First-principles data

1. selenious anhydride (SeO2) [P212121, No. 19], (011) face, outermost layer O, subsurface Se, O and O, from the bulk band edges: HSE06 hybrid DFT valence band maximum below the vacuum level 8.11 eV
2. W3TeO12 [P1], (100) surface, ending in 2 O over O and 2 W, from the bulk band edges: HSE06 hybrid DFT valence band maximum below the vacuum level 10.01 eV
3. Zn3Cs4F10 (111) [Cmce, No. 64], outermost layer CsF2, subsurface CsF, from the bulk band edges: r2SCAN meta-GGA valence band maximum below the vacuum level 6.20 eV
4. Y3CoO6 [Cmc21], (100) surface, ending in half a plane of O over Y, half a plane of O and YCoO2, from the bulk band edges: r2SCAN+U valence band maximum below the vacuum level 5.89 eV
5. Ba3As4 (010) [Fdd2, No. 43], outermost layer BaAs, subsurface BaAs2, from the bulk band edges: HSE06 hybrid DFT valence band maximum below the vacuum level 3.46 eV
6. nickel(II) metavanadate (NiV2O6) [P-1, No. 2], (11-1) face, outermost layer 3 O, subsurface Ni, from the bulk band edges: HSE06 hybrid DFT valence band maximum below the vacuum level 8.26 eV
7. hexagonal zinc monoselenide (21-30), outermost layer ZnSe, subsurface ZnSe, from the bulk band edges: r2SCAN meta-GGA valence band maximum below the vacuum level 5.90 eV; vs measured: ZnSe (F-43m): ionisation energy 6.7 eV (approximate value)
8. ScBi3Se6 (001) [P21/m, No. 11], outermost layer Se, subsurface Se, Bi and Bi, from the bulk band edges: HSE06 hybrid DFT valence band maximum below the vacuum level 5.92 eV